## Li2ZnAl2O5 [P21]
r2SCAN results
static dielectric constant κ: 6.4

## SrTa2O6 [Pnma, orthorhombic]
r2SCAN results
static dielectric constant κ: 46.4
lab value: SrTa2O6 (phase not stated): static permittivity 110

## HgMoO4 [C2/c]
r²SCAN+D4 results
static dielectric constant κ: 11.8

## Na3AlP2 [Ibam, orthorhombic]
r2SCAN results
static dielectric constant κ: 14.8

## NbO(PO4) [Cc, monoclinic]
r2SCAN results
static dielectric constant κ: 12.2

## Ta2O3F4 [P4/m]
HSE06 results
static dielectric constant κ: 21.5

## La4O2N2Se [R3m, rhombohedral]
r2SCAN results
static dielectric constant κ: 31.3

## AgScS2 [C222_1, orthorhombic]
r²SCAN+rVV10 results
static dielectric constant κ: 18.1